Calculated properties

Task: estimate the PET-OMat-S+D3(BJ) (machine-learned potential) result for monoclinic silicon arsenide (at p = 3 GPa).
Answer: volume 20.1 Å³/atom